Calculated properties

near-interface Al_Zn plus H in an a-HfO2/a-InGaZn4O7 stack, 2.3 Å from interface 1 on the amorphous InGaZn4O7 side
functional: r2SCAN
remark: one site in one model; not checked against measurements
passivation reaction energy referenced to H2 molecules, with the Fermi level at mid-gap of amorphous InGaZn4O7 (negative = exothermic): -1.15 eV